Computed values

crystal, symmetry, method, result
La3SbPN, P2_1/m, r2SCAN+rVV10, V_zz(N) -1.34 ×10²¹ V/m²; EFG asymmetry parameter η at the N site 0.20; magnitude of e²qQ/h at the N site 0.661 MHz; highest nuclear quadrupole resonance frequency of nitrogen 0.529 MHz
C23H13Cl2NO, P-1, r2SCAN+rVV10, V_zz(O) 13.5 ×10²¹ V/m²; EFG asymmetry parameter η at the O site 0.37; magnitude of e²qQ/h at the O site 8.35 MHz; highest nuclear quadrupole resonance frequency of oxygen 2.44 MHz; V_zz(N) -7.75 ×10²¹ V/m²; EFG asymmetry parameter η at the N site 0.04
Zr3NbSn2C2, P3m1, r2SCAN meta-GGA, V_zz(Nb) 0.38 ×10²¹ V/m²; EFG asymmetry parameter η at the Nb site 0.00; magnitude of e²qQ/h at the Nb site 2.92 MHz; highest nuclear quadrupole resonance frequency of niobium 0.486 MHz
CaYPd4Sn2, P-6m2, r2SCAN meta-GGA, V_zz(Sn) 18.2 ×10²¹ V/m²; EFG asymmetry parameter η at the Sn site 0.00
Ga4GeS4, Pa-3, r2SCAN meta-GGA, V_zz(Ge) -1.43 ×10²¹ V/m²; EFG asymmetry parameter η at the Ge site 0.00; magnitude of e²qQ/h at the Ge site 6.76 MHz; highest nuclear quadrupole resonance frequency of germanium 1.13 MHz
La12InSi5, Immm, r2SCAN meta-GGA, V_zz(In) 5.99 ×10²¹ V/m²; EFG asymmetry parameter η at the In site 0.92; magnitude of e²qQ/h at the In site 112 MHz; highest nuclear quadrupole resonance frequency of indium 17.3 MHz
Na2TbYSe4, P2/m, r2SCAN+rVV10, V_zz(Y) 0.65 ×10²¹ V/m²; EFG asymmetry parameter η at the Y site 0.04
NiRh2Al3, P4/mmm, r2SCAN meta-GGA, V_zz(Ni) 0.77 ×10²¹ V/m²; EFG asymmetry parameter η at the Ni site 0.00; magnitude of e²qQ/h at the Ni site 3.03 MHz; highest nuclear quadrupole resonance frequency of nickel 1.52 MHz; V_zz(Rh) 1.32 ×10²¹ V/m²; EFG asymmetry parameter η at the Rh site 0.00
Ba3Cu3Si2, R-3m, r2SCAN meta-GGA, V_zz(Cu) -6.68 ×10²¹ V/m²; EFG asymmetry parameter η at the Cu site 0.17; magnitude of e²qQ/h at the Cu site 35.6 MHz; highest nuclear quadrupole resonance frequency of copper 17.9 MHz; V_zz(Si) -0.08 ×10²¹ V/m²; EFG asymmetry parameter η at the Si site 0.00
Ba(O2)2, P21/c, r2SCAN meta-GGA, V_zz(Ba) 6.71 ×10²¹ V/m²; EFG asymmetry parameter η at the Ba site 0.72; magnitude of e²qQ/h at the Ba site 38.3 MHz; highest nuclear quadrupole resonance frequency of barium 20.7 MHz
La6CoIn2Ga, R-3, r2SCAN meta-GGA, V_zz(Ga) 11.8 ×10²¹ V/m²; EFG asymmetry parameter η at the Ga site 0.01; magnitude of e²qQ/h at the Ga site 48.7 MHz; highest nuclear quadrupole resonance frequency of gallium 24.3 MHz
Mg3Pd3AgZn2, P-62m, r2SCAN meta-GGA, V_zz(Mg) -0.91 ×10²¹ V/m²; EFG asymmetry parameter η at the Mg site 0.80; magnitude of e²qQ/h at the Mg site 4.39 MHz; highest nuclear quadrupole resonance frequency of magnesium 1.20 MHz; V_zz(Pd) -6.12 ×10²¹ V/m²; EFG asymmetry parameter η at the Pd site 0.39